Calculated properties

LaTi2Si4 (lanthanum titanium silicide) (space group I4/mmm, no. 139)
functional: hybrid DFT (HSE06)
remark: doubtful: it includes the strain energy of another functional's geometry
formation energy: -0.5 eV per atom